Simulation summary

the reaction H2* → 2 H* on Mo(110) precovered with 2.3 (Cp) per nm², 1.75 nm² cell by RPBE//rev-vdW-DF2 → transition-state energy relative to the separately adsorbed products 1.02 eV, apparent activation barrier, referenced to the gas-phase reactant -0.06 eV